DFT results

At the r²SCAN level, IrRh3 in Pmmm shows an electronic density of states near the Fermi level (within about 0.2 eV) of 1.184 states/eV per atom and a ⟨vF⟩ of 4.555 10⁵ m/s. At the optPBE-vdW level, the Hf₂NbVN₄ (0 1 0) surface in No. 8 (7.8 Å thick film) shows an electronic density of states near the Fermi level (within about 0.2 eV) of 0.434 states/eV per atom. According to PBEsol, the V₄Cr (101̄1) surface in No. 166 (13.8 Å thick film) has an electronic density of states near the Fermi level (within about 0.2 eV) of 1.285 states/eV per atom. According to PBEsol, the TiNb₂C (101̄0) surface in No. 194 (5.3 Å thick film) has an electronic density of states near the Fermi level (within about 0.2 eV) of 0.983 states/eV per atom. According to vdW-DF, the (110) surface of Rh5Pd in P4/mmm (3.8 Å film) has an electronic density of states near the Fermi level (within about 0.2 eV) of 2.342 states/eV per atom. According to r²SCAN, a sheet of WReSe₄ in No. 59 (1 ML) has an electronic density of states near the Fermi level (within about 0.2 eV) of 0.403 states/eV per atom. According to HSE06, Z-phase NbCrN has an electronic density of states near the Fermi level (within about 0.2 eV) of 0.308 states/eV per atom. According to r²SCAN, the O3-sodium titanium disulfide (112̄0) surface in No. 166 (10.4 Å thick film) has an electronic density of states near the Fermi level (within about 0.2 eV) of 0.474 states/eV per atom. According to HSE06, the Cs₂TcF₆ (112̄0) surface in No. 164 (12.4 Å thick film) (remark: doubtful: the average over energy may be far from the value at the Fermi level itself, and can even change the other way) has an electronic density of states near the Fermi level (within about 0.2 eV) of 0.605 states/eV per atom. According to optPBE-vdW, the FePd₂Cu (1 1 0) surface in No. 123 (3.8 Å thick film) has an electronic density of states near the Fermi level (within about 0.2 eV) of 0.948 states/eV per atom, an electron spin polarization in an energy window around EF of -64.83 % and a maximum local spin moment of 3.167 μB. According to r²SCAN, the Y₃Ag₂Al (101̄0) surface in No. 164 (13.1 Å thick film) has an electronic density of states near the Fermi level (within about 0.2 eV) of 0.790 states/eV per atom. At the PBEsol level, the (100) surface of Pt3Si in Pnma (11.0 Å film) shows an electronic density of states near the Fermi level (within about 0.2 eV) of 0.428 states/eV per atom. At the HISS level, SrCuMnGe2 in I-4m2 shows an electronic density of states near the Fermi level (within about 0.2 eV) of 0.164 states/eV per atom, an electron spin polarization in an energy window around EF of 51.60 % and a maximum local spin moment of 4.143 μB. At the PBEsol level, the FrAlGe (1 0 0) surface in No. 129 (10.8 Å thick film) (remark: doubtful: the average over energy may be far from the value at the Fermi level itself, and can even change the other way) shows an electronic density of states near the Fermi level (within about 0.2 eV) of 0.229 states/eV per atom. According to HSE06, V₄GaGeC₂ in No. 187 has an electronic density of states near the Fermi level (within about 0.2 eV) of 0.308 states/eV per atom. At the r²SCAN level, Ag5In2Sn2 in P-1 shows an electronic density of states near the Fermi level (within about 0.2 eV) of 0.258 states/eV per atom. At the r²SCAN level, the Pd₃Ni (0001) surface in No. 194 (4.4 Å thick film) (remark: doubtful: the cells may be in different spin or electronic states, so their differences needn't come from the stated change) shows an electronic density of states near the Fermi level (within about 0.2 eV) of 0.815 states/eV per atom and an electron spin polarization in an energy window around EF of -54.49 %. At the LDA level, the Cu₄Al (101̄0) surface in No. 164 (9.1 Å thick film) shows an electronic density of states near the Fermi level (within about 0.2 eV) of 0.309 states/eV per atom. At the HSE03 level, the Ta₃NbC₂N₂ (112̄0) surface in No. 187 (7.4 Å thick film) shows an electronic density of states near the Fermi level (within about 0.2 eV) of 0.485 states/eV per atom. At the r²SCAN level, the (10-10) surface of Y3Au2Ag3 in P-62m (6.4 Å film) shows an electronic density of states near the Fermi level (within about 0.2 eV) of 0.696 states/eV per atom. According to PBEsol, MgScPd₄Ga₂ in No. 166 has an electronic density of states near the Fermi level (within about 0.2 eV) of 0.412 states/eV per atom, a Hill shear modulus of 35.55 GPa, a Hill-averaged Young's modulus of 98.36 GPa, an elastic stiffness c11 of 208.8 GPa, an elastic stiffness c12 of 112.1 GPa and an elastic stiffness c13 of 99.48 GPa. According to PBEsol, the ZrRh₅In₄ (1 1 0) surface in No. 123 (6.9 Å thick film) has an electronic density of states near the Fermi level (within about 0.2 eV) of 0.581 states/eV per atom. At the r2SCAN+D3(BJ) level, the TaCuZn₂ (1 1 0) surface in No. 99 (5.9 Å thick film) shows an electronic density of states near the Fermi level (within about 0.2 eV) of 0.430 states/eV per atom. According to LDA, the NiAs-type nickel polonide (101̄0) surface (7.2 Å thick film) (remark: doubtful) has an electronic density of states near the Fermi level (within about 0.2 eV) of 0.719 states/eV per atom. At the r2SCAN+D3(BJ) level, Ti₃RhZn₂ in No. 99 shows an electronic density of states near the Fermi level (within about 0.2 eV) of 0.594 states/eV per atom. At the HSE06 level, the Hf₄Sb₂AsP (112̄0) surface in No. 164 (9.5 Å thick film) shows an electronic density of states near the Fermi level (within about 0.2 eV) of 0.249 states/eV per atom. At the LDA level, the BaAu₂SnSb (1 0 0) surface in No. 119 (9.4 Å thick film) shows an electronic density of states near the Fermi level (within about 0.2 eV) of 0.526 states/eV per atom. At the r²SCAN level, Hf₃IrAu₂Al₃ in No. 189 shows an electronic density of states near the Fermi level (within about 0.2 eV) of 0.442 states/eV per atom. According to HSE12, the Ti₂RhC (112̄0) surface in No. 166 (7.4 Å thick film) has an electronic density of states near the Fermi level (within about 0.2 eV) of 0.351 states/eV per atom. At the HSE06 level, the (0001) surface of Pd3NiSb8 in R-3 (11.1 Å film) shows an electronic density of states near the Fermi level (within about 0.2 eV) of 0.332 states/eV per atom. According to SOGGA, the (101) surface of CuAl2Se4 in I-42m (14.3 Å film) has an electronic density of states near the Fermi level (within about 0.2 eV) of 0.606 states/eV per atom. According to PBEsol, the Ti₈In (1 0 0) surface in No. 139 (17.7 Å thick film) has an electronic density of states near the Fermi level (within about 0.2 eV) of 1.479 states/eV per atom.